DFT results

With PBEsol, we obtain for cubic TiAgAl2 [Fm-3m] a C44 of 49.44 GPa, a Poisson's ratio (Voigt–Reuss–Hill average) of 0.369, a longitudinal sound velocity vl (polycrystalline) of 5.230 km/s, a transverse elastic wave velocity in the polycrystal of 2.380 km/s and a θD from the mean sound velocity of 318.2 K.
With r²SCAN+D3(BJ)-ATM, we obtain for Rb2AgAsF6 [Fm-3m] a static k value of 17.
With PBEsol, we obtain for cubic La2Au [Fm-3m] a mean atomic volume of 32 A^3/atom.
With LDA, we obtain for monoclinic Se2F [C2/m] a mean atomic volume of 18 A^3/atom.
Calculations on orthorhombic NbW2TiC4 [Cmm2] with r2SCAN yield an EPC constant λ of 1.100 and an electron mean free path λ (300 K) of 1.837 nm.
With rVV10, we obtain for monoclinic Sb2S3 [P2_1/c] (+1.6% (010) biaxial strain, out-of-plane dimension fixed) (remark: without LO-TO splitting) a highest optical phonon frequency at Γ of 318 cm-1.
Calculations on AlPS3Se [P1] with LDA yield an electron effective mass of 0.81 m0.
Calculations on monoclinic Mg2As2S4BrCl [Cm] (in the unit cell of Mg2Sb2S4BrCl) with r2SCAN yield a minimum optical phonon frequency ω_min at the Γ point (imaginary modes negative) of 27.17 cm-1, an average electronic part of the relative permittivity of 6.144 and a direction-averaged n(0) of 2.479.
Calculations on cubic Ti3Sn [Pm-3m] with PET-OMat-S (machine-learned potential) (remark: without LO-TO splitting) yield a highest optical phonon frequency at Γ of 231 cm-1.
With PBEsol, we obtain for rhombohedral Mg2SSe [R-3m] (-3% (0001) biaxial strain) a strain-induced change in total energy of 18.26 meV per atom and a ⟨σ∥⟩ (tension positive) of -5.130 GPa.
With r²SCAN+SOC, we obtain for orthorhombic Mg3RhGa2 [Immm] an enthalpy of formation of -0.4 eV atom⁻¹.
Calculations on tetragonal NbZnIn2 [P4/mmm] with r2SCAN yield an enthalpy of formation of 0.0 eV atom⁻¹.
Calculations on cubic PdAlSb [F-43m] with r2SCAN (remark: without LO-TO splitting) yield a highest optical phonon frequency at Γ of 201 cm-1.
Calculations on BeZn3Te4 [P-4m2] with MS-B86bl yield a mean atomic volume of 27 A^3/atom.
Calculations on tetragonal TaPtZn2 [P4mm] with LDA yield a near-Fermi-level density of states (DOS, window half-width ≈ 0.2 eV) of 0.318 states/eV per atom and a mean magnitude of the group velocity on the Fermi surface of 5.370 10⁵ m/s.
With r2SCAN, we obtain for rhombohedral Na2PbHgCl6 [R3] (under uniaxial strain of +1.5% in the [1-100] direction) a lattice parameter along the a axis of 7.091 angstrom, a c-axis lattice parameter of 18.84 angstrom, a ρ of 4.092 g/cm^3, a mean NN distance of 2.713 angstrom, a shortest Pb–X distance (X in the first shell) of 2.829 angstrom and a maximum first-shell bond length around lead of 2.976 angstrom.